Simulation summary

With r2SCAN with HSE06 band edges, we obtain for a Lu_i center in Lu4Zr3O12 (P1, No. 1) (growth conditions giving the lowest defect formation energy) (remark: further charges may be stable) a defect formation energy at mid-gap of 1.07 eV.

Calculations on a (001)-oriented FeB-type YbCu surface (YbCu termination above YbCu) with r²SCAN yield a work function of 2.93 eV.